Simulation summary

Formula  Symmetry  Case  Functional  Result
DyCeFe2Si2  P4mm  +0.5% biaxial strain in the (001) plane  PBEsol  lattice constant a 4.016 Å; c 6.419 Å; density ρ 7.548 g/cm3; average nearest-neighbor distance 2.493 Å; shortest Si–X distance (X in the first shell) 2.309 Å; maximum distance from Si to its first-shell neighbors 2.325 Å
Ge4S2SeTe  Pm  -2% biaxial strain in the (001) plane  rev-vdW-DF2  lattice constant a 4.379 Å; b 3.788 Å; c 10.99 Å; density ρ 5.112 g/cm3; average nearest-neighbor distance 2.529 Å; shortest Ge–X distance (X in the first shell) 2.438 Å